Simulation summary

When the 10 non-hydroxyl O atoms (those within 4 Å of the defect) at interstitial H (charge +1; as a hydroxyl; nearest metals In at 2.6 Å, In at 2.7 Å, In at 2.8 Å, In at 2.9 Å and In at 3.0 Å) in amorphous oxide of In and Ga in the atomic ratio 3:1 is calculated with r2SCAN (remark: not checked against measurements; a learned potential made the glass; includes a lasting rearrangement of the glass; without the cell's charged background, about 0.2 eV higher per unit of positive charge), the site-averaged initial-state O 1s CLBE shift relative to the same sites without the defect is 0.08 eV.
When an O atom (bonded to 1 In, 1 Ga and 1 Zn at 1.77 to 2.09 Å) in a-InGaZnO (In:Ga:Zn = 5:1:3) (quenched sample no. 2, free of defects) is calculated with r2SCAN with semicore states (remark: such values missed their lab check; a learned potential made the glass), the C_Q (e²qQ/h) of ¹⁷O is 4.65 MHz.